evGW0@r²SCAN predicts that GaBAs2 (Pmc2_1) has a computed minimum direct energy gap of 1.034 eV.
HSE predicts that AgYS2 (C2/m) has a computed minimum direct energy gap of 3.066 eV.
r²SCAN+D3(BJ) predicts that PtZrS3Se (Cm) (using the ZrSnS3Se cell parameters) has a computed minimum direct energy gap of 0.803 eV.
GW (G0W0@r²SCAN) predicts that Li5HCl4 (I4/mmm) has a computed minimum direct energy gap of 7.380 eV.